Computed values

Task: estimate the r2SCAN+D3(BJ) result for a TiV₂(101̄0) slab (P6₃/mmc) (13.0 Å slab).
Answer: workfunction 4.04 eV